Calculated properties

| Compound | Symmetry | System | Functional | Remark | Result |
|---|---|---|---|---|---|
| Au₂Cl₅K₈Te | Fmm2 | near pair | hybrid DFT (HSE06) | doubtful: it includes the strain energy of another functional's geometry | pair association energy (negative favors association) -2.338 eV |
| Ga₃Nb₂Pt | P6₃/mmc | - | PET-MAD-S 1.6 (machine-learned potential) | - | ΔH_f -0.6 eV atom⁻¹ |
| MgSe₂TeZn₂ | Imm2 | (100) surface, thickness t = 8.3 Å | DFT-PBEsol | - | calculated lowest direct band-gap energy E_dir 2.140 eV |
| AuBiCaSe₃ | P2₁/m | (010) surface, thickness t = 8.1 Å | SCAN+rVV10 | - | calculated electronic band gap 1.3 eV |